Simulation summary

HISS predicts that an O vacancy with added NH near the interface of SiO2 on Si0.5Ge0.5(001) strained to Si (0.3 Å into the Si0.5Ge0.5 from interface 1) (remark: one site in one model; a metastable level in HSE06; the passivant doesn't stay bonded at the defect; its rebonding leaves an atom further out short of a bond; the same calculation in HSE06 missed its lab check) has a defect transition level (-1/-2) above EV of Si0.5Ge0.5 of 0.94 eV.